{"formula": "Mg3Ni7As4", "sg": "C2/m", "case": "(20-1) surface, no spin", "xc": "r2SCAN", "E_surf [J/m^2]": 0.99}
{"formula": "NiCsO2 (110) surface", "sg": "#12", "xc": "r2SCAN", "E_surf [J/m^2]": 0.17}
{"formula": "BiLiCs2F6 (110) surface", "sg": "#225", "xc": "r2SCAN", "E_surf [J/m^2]": 0.29}
{"formula": "RhMgGe2 (111) surface", "sg": "#63", "xc": "r2SCAN", "E_surf [J/m^2]": 1.02}
{"formula": "Ni2CoTa (122) surface", "sg": "#38", "xc": "r2SCAN", "E_surf [J/m^2]": 2.76}
{"formula": "OsWTa2 (110) surface", "sg": "#225", "xc": "r2SCAN", "E_surf [J/m^2]": 3.28}
{"formula": "SnCu2Se2S (001) surface", "sg": "#36", "xc": "r2SCAN", "E_surf [J/m^2]": 0.29}
{"formula": "Bi8Se3", "sg": "R-3m", "case": "(01-15) surface", "xc": "r2SCAN+rVV10", "E_surf [J/m^2]": 0.49}